Formula, Space group, Case, Method, Remark, Result
Sc3NiZn2, Cmmm, -, DFT-LDA, -, N(E) within ~0.2 eV of E_F 0.738 states/eV per atom
In2HfO5, Cmcm, "(001) surface, 5.4 Å film", DFT (PBEsol), -, surface energy γ 1.2 J/m²
Sc4PtNi3, R-3m, "(11-20)-oriented surface, 11.2-Å-thick slab", HSE06 hybrid DFT, doubtful: it includes the strain energy of another functional's geometry, surface energy γ 1.3 J/m²
Sc5As4Se, I4/m, "(110)-oriented surface, 18.1-Å-thick slab", BEEF-vdW, -, WF 4.0 eV
Hf4NiAl, P4/mcc, "neutral Ni-on-Al antisite, 24-atom cell, from the pure elements", r2SCAN+rVV10, -, formation energy E_f 0.4 eV
Sr2Ca2Pt2Pd, R3m, -, vdW-DF-C09, -, "N(E) within ~0.4 eV of E_F 0.305 states/eV per atom; E_mix (ref. Ca4Pt2Pd and Sr4Pt2Pd, both R-3m) 20.71 meV/atom"
ordered Sn0.125Si0.375Ge0.5C, Fmm2, -, r2SCAN+D3(BJ)-ATM, doubtful: it includes the strain energy of another functional's geometry, "E_mix (ref. SiGeC2 and SnGeC2, both P-4m2) 13.77 meV/atom"
Cs2TaBr2I4, C2/m, "Ba-on-Cs substitution, 1 out of 8", r2SCAN meta-GGA, -, substitution energy -0.7 eV
SrMgSn, Pnma, "(100)-oriented surface, 8.1-Å-thick slab", HSE06 hybrid DFT, -, ionization potential (IP) 4.2 eV
IrCu, P4/nmm, "(100)-oriented surface, 10.8-Å-thick slab", r2SCAN meta-GGA, -, N(E) within ~0.2 eV of E_F 0.815 states/eV per atom
LaFAt2, R3m, "S-on-At substitution (site 1 of 2), 1 out of 14", rVV10, -, substitution energy 1.0 eV
HfVGa, -, "thin (100)-oriented layer, film thickness ~9 Å, plane indexed on the ordered lattice, Al replacing the outermost Ga atoms", HSE12s, -, N(E) within ~0.2 eV of E_F 0.675 states/eV per atom
La2Co3NiSi4, P-4m2, "neutral Co vacancy (site 3 of 3), 30-atom simulation cell", HSE06 hybrid DFT, -, N(E) within ~0.4 eV of E_F 0.379 states/eV per atom; spin polarization near E_F 11.65 %; total magnetic moment per cell 11.99 μ_B; maximum local spin moment 1.641 μ_B
Hg4MgSe4Te, Imm2, -, HSEsol, -, calculated band gap E_g 0.2 eV
Au3Sn3Bi, R-3, -, DFT (PBEsol), without LO-TO splitting, top zone-centre optical mode 148 cm^-1
CoAuCu4Sn6, C2/m, -, DFT (PBEsol), -, Debye temperature from elastic constants 281.5 K
AlHfNbO6, P4_2nm, "N-on-O substitution (site 1 of 3), 4.17% N doping", r2SCAN meta-GGA, -, total magnetic moment per cell 1 μ_B; maximum local spin moment 0.687 μ_B
Ti5Ni3, P4/mmm, "(110)-oriented surface, 10.5-Å-thick slab", DFT (PBEsol), -, surface energy γ 2.1 J/m²
B2NP, Pmc2_1, -, PET-OMAD-S (machine-learned potential), -, formation energy -0.5 eV/atom
ordered Ag3Ta0.5Nb0.5S4, P-4m2, "neutral Nb on the Ag site (site 2 of 3), 32-atom simulation cell", r2SCAN meta-GGA, -, average outward movement of the atoms coordinating the defect site -0.166 Å; largest atomic shift in the host crystal 0.209 Å
CaLa2RuO6, P21/c, "neutral Ca-on-Ru antisite, 40-atom cell", DFT (PBEsol), -, total magnetic moment per cell 8 μ_B; maximum local spin moment 1.509 μ_B
Ca2LaIn9, P4/mmm, "Cd substituting for In (site 4 of 4), 1 in 18", BEEF-vdW, doubtful: it includes the strain energy of another functional's geometry, substitution energy 0.1 eV
Ir8Cu, I4/mmm, "(110) surface, 11.4 Å film", BLYP, doubtful: it includes the strain energy of another functional's geometry, surface energy γ 1.9 J/m²
Ba4BiP, P4/mmm, "neutral Bi on the Ba site, 24-atom simulation cell", WC, -, N(E) within ~0.4 eV of E_F 0.754 states/eV per atom
CaAu3Al7, R-3c, "neutral Al vacancy (9-fold site), 44-atom simulation cell", DFT (PBEsol), -, N(E) within ~0.4 eV of E_F 0.381 states/eV per atom
Ba2YAg3Bi4, P-4m2, -, r2SCAN+D3(BJ), -, N(E) within ~0.4 eV of E_F 0.408 states/eV per atom
Rh2AgSn4, R-3m, -, r2SCAN meta-GGA, -, lattice parameter along the a axis 4.273 Å; c 28.14 Å; ρ 8.829 g/cm³; avg. NN distance r_NN 2.703 Å; min. internuclear distance 2.666 Å
Be6Cd2Zn4Te11Br, Cm, intermediate pair configuration, HSE06 hybrid DFT, -, calculated energy gap between occupied and unoccupied states 1.524 eV
barium orthogermanate, I4/mmm, "(001)-oriented surface, 19.4-Å-thick slab", rigid-ion Morse (force field), -, surface energy γ 0.6 J/m²
Sc3Ti5N8, R-3m, -, r2SCAN meta-GGA, -, average volume per atom 10 Å³/atom
ordered MoS1.5Te0.5, -, "vanadium-on-Mo substitution (next to 4 S and 2 Te) in a sheet, 1 out of 12", r2SCAN+rVV10, doubtful, ionization potential (IP) 6.1 eV
Mg3Y3Ir2Zn, P31m, -, DFT-LDA, -, N(E) within ~0.4 eV of E_F 0.649 states/eV per atom